Simulation summary

[PET-OMAD-S (machine-learned potential)] AlGa4P5 [I-4m2, no. 119]: Hill-averaged shear modulus G_H = 44.12 GPa, isotropic Young's modulus in the Voigt–Reuss–Hill (VRH) scheme = 111.6 GPa, elastic stiffness coefficient c11 = 146.7 GPa, elastic stiffness coefficient c12 = 31.08 GPa, elastic stiffness coefficient c13 = 59.38 GPa, elastic stiffness coefficient c33 = 119.1 GPa
[DFT (r2SCAN)] CdMgSe2 [R3m, no. 160]: lowest zone-center optical phonon frequency (negative if imaginary) = 45.17 cm-1
[hybrid DFT (HSE06)] Ni2LaBaAs2 [P-3m1, no. 164]: E_form = -1.04 eV atom⁻¹
[CHGNet 0.3.0 (machine-learned potential)] NiCo2Ru2 [P2/m, no. 10], (001) biaxial strain, ε = -3% (remark: without LO-TO splitting): highest Γ-point phonon frequency = 230 cm-1
[r2SCAN+D3(BJ)] Zr3S4Te2 [P3m1], -3% biaxial strain in the (0001) plane, other dimensions held: DOS near E_F (about ±0.2 eV) = 0.255 states/eV per atom, ΔE vs. the undeformed cell = 21.12 meV per atom, average in-plane normal stress (+ tensile, − compressive) = -4.469 GPa
[hybrid DFT (HSE06)] Ti2ZrLuP2 [I4mm, no. 107], (001) biaxial strain, ε = +1.5%: DOS near E_F (about ±0.2 eV) = 0.530 states/eV per atom, ΔE vs. the undeformed cell = 6.957 meV per atom, average in-plane normal stress (+ tensile, − compressive) = 4.038 GPa
[DFT (PBEsol)] Cs2SrCdCl6 [Fm-3m] (remark: without LO-TO splitting): highest Γ-point phonon frequency = 282 cm-1
[DFT (PBEsol)] Co3MnLa2Ge4 [C222, no. 21] (remark: doubtful): bulk modulus = 113 GPa